formula & symmetry & method & result \\
\hline
AgCdGaTe₃ & I4̄2d & hybrid DFT (HSE06) & theoretical least direct gap 1.20 eV; theoretical band gap with spin-orbit coupling 0.96 eV \\
Hg2CdSeS2 & Cmc21 & HSE06+D3 & theoretical least direct gap 0.88 eV; theoretical band gap with spin-orbit coupling 0.84 eV; density 7.04 g/cm³; energy above competing phases 23 meV/atom \\
AgCuI₂ & I4̄2d & hybrid DFT (HSE06) & theoretical least direct gap 2.40 eV; theoretical band gap with spin-orbit coupling 2.17 eV \\
KCaAs & P4/nmm & hybrid DFT (HSE06) & theoretical least direct gap 2.26 eV; theoretical band gap with spin-orbit coupling 2.06 eV \\
Cd(NO3)(OH)·H2O & Pbca & HSE06+D3 & theoretical least direct gap 5.29 eV; theoretical band gap with spin-orbit coupling 5.28 eV; density 3.31 g/cm³; energy above competing phases -9 meV/atom \\
SrLa₂O₄ & Pnma & hybrid DFT (HSE06) & theoretical least direct gap 4.75 eV \\
AgAl₃As₂Te₂ & P4̄m2 & hybrid DFT (HSE06) & theoretical least direct gap 1.66 eV; theoretical band gap with spin-orbit coupling 1.50 eV \\
TiSn₄O₁₀ & P1̄ & DFT (r2SCAN) & theoretical least direct gap 2.59 eV \\